First-principles data

| Formula | Case | Functional | Remark | Result |
|---|---|---|---|---|
| amorphous InGaZnO4 | In atom (bonded to 5 O at 2.04 to 2.33 Å), defect-free, quenched sample 3 | HSE06 on r2SCAN geometries | such values missed their lab check, which had only other elements; a learned potential made the glass; the sign means little, as η is near 1 | quadrupole coupling constant C_Q of ¹¹⁵In 247 MHz |
| m-HfO₂ | beryllium dopant on a hafnium site (Be_Hf), total magnetic moment 0 μB for q = 0 and 1 μB for q = -1, metastable configuration at q = -1 | HSE06 + one-dimensional multiphonon theory | it has rearranged away from the named sites; the same atoms are lower as another defect; one charge is never the lowest (negative U); the carrier changes its orbital on the way; one vibration describes it poorly; the host also self-traps holes; other routes probably dominate; such values missed their lab check badly, and real capture can be far faster | direct NMP hole capture cross section, 300 K, charge state -1 1.1e-23 cm²; direct NMP hole capture cross section, 450 K, charge state -1 4.2e-21 cm²; hole trapping coefficient at 300 K via direct multiphonon emission, trap charge state -1 prior to capture 7.3e-17 cm³/s; activation energy of the hole capture cross section near 300 K for charge state -1 0.45 eV |